At the r2SCAN level, Sc₂SbI₂ (P3̄m1) shows a formation energy of -1.28 eV atom⁻¹.

At the r2SCAN+rVV10 level, Ba₅In₄Sb₆ (Pmmn) shows a formation energy of -0.95 eV atom⁻¹.

According to r2SCAN, Lu₂Si₂O₇ (P4₁2₁2) has a formation energy of -3.48 eV atom⁻¹.

At the r2SCAN level, Ta₃Be₂AlC (Fd3̄m) shows a formation energy of -0.44 eV atom⁻¹.

At the r2SCAN level, VSbO₄ (I4₁/a) shows a formation energy of -1.97 eV atom⁻¹.

According to r2SCAN, MgSnP₂ (P4₁2₁2) has a formation energy of -0.35 eV atom⁻¹.

At the r2SCAN+rVV10 level, BiSb (Imm2) shows a formation energy of -0.01 eV atom⁻¹.

According to HSE06, Ge₂SiO₆ (P4₂/mnm) has a formation energy of -2.03 eV atom⁻¹.

According to r2SCAN+rVV10, LiMg₃Pd₂AgSn₃ (P3m1) has a formation energy of -0.46 eV atom⁻¹.

According to r2SCAN, MgTa2S4 (Pnnm) has a formation energy of -1.38 eV atom⁻¹.

According to r2SCAN+rVV10, ZnInSbTe (Cc) has a formation energy of -0.32 eV atom⁻¹.

According to r2SCAN, ordered LiIn₀.₅Al₀.₅ (F4̄3m) has a formation energy of -0.27 eV atom⁻¹.

According to optB86b-vdW, ordered Cs₀.₅Na₃.₅Br (P4/mmm) has a formation energy of -0.64 eV atom⁻¹.

At the r2SCAN level, SrGd₂ThAs₄ (P2/c) shows a formation energy of -1.66 eV atom⁻¹.

According to r2SCAN, NiZnAl₂ (Fm3̄m) has a formation energy of -0.20 eV atom⁻¹.

At the r2SCAN level, Ti₅B₄C₃ (R3̄m) shows a formation energy of -1.03 eV atom⁻¹.